- Si vacancy with added 2 H near the interface of nitrided SiO2 on 4H-SiC(11-20), Δz = 2.2 Å into 4H-SiC from interface 1: HSE06 (remark: one site in one model; shallow levels aren't counted; the defect moves or rebonds away from this site; includes a wider rearrangement of the stack; a broken-symmetry spin state) stable charge state q at E$_F$ = E$_V$ (4H-SiC) 2 e, stable charge q for a Fermi energy at the 4H-SiC conduction-band edge -2 e